First-principles data

FePdB2 [Amm2], +2.4% biaxial strain in the (001) plane
functional: PBE
density of electronic states g(E) within roughly 0.2 eV on either side of the Fermi level: 0.386 states/eV per atom
average Fermi velocity: 3.485 10⁵ m/s
spin polarisation near the Fermi level: -15.28 %
maximum atom-resolved spin moment: 1.507 Bohr magnetons
strain energy: 8.020 meV per atom
mean in-plane stress (negative in compression): 5.797 GPa

CrMnO4 [Cmmm], at 15 GPa
functional: revPBE
density of electronic states g(E) within roughly 0.2 eV on either side of the Fermi level: 0.324 states/eV per atom
spin polarisation near the Fermi level: -67.89 %
maximum atom-resolved spin moment: 2.366 Bohr magnetons

D022 tantalum trialuminide, +2% uniaxial strain along [110]
functional: LDA
density of electronic states g(E) within roughly 0.2 eV on either side of the Fermi level: 0.150 states/eV per atom
average Fermi velocity: 3.391 10⁵ m/s
strain energy: 5.887 meV per atom
uniaxial normal stress (compression negative): 5.959 GPa

SnV2S6, free-standing 2D crystal
functional: PBEsol
density of electronic states g(E) within roughly 0.2 eV on either side of the Fermi level: 0.714 states/eV per atom
spin polarisation near the Fermi level: 61.23 %
maximum atom-resolved spin moment: 0.785 Bohr magnetons

PdNiGe2 [Pmn21]
functional: r2SCAN
density of electronic states g(E) within roughly 0.2 eV on either side of the Fermi level: 0.245 states/eV per atom

ThSbTe [P4/nmm], +1% biaxial strain in the (100) plane
functional: PBEsol
remark: doubtful
density of electronic states g(E) within roughly 0.2 eV on either side of the Fermi level: 0.497 states/eV per atom

Mg2PbBiBr3 [P4/mmm]
functional: rSCAN
density of electronic states g(E) within roughly 0.2 eV on either side of the Fermi level: 0.113 states/eV per atom

TiNbCo2 [Pmm2]
functional: PBEsol
density of electronic states g(E) within roughly 0.2 eV on either side of the Fermi level: 0.952 states/eV per atom
average Fermi velocity: 2.547 10⁵ m/s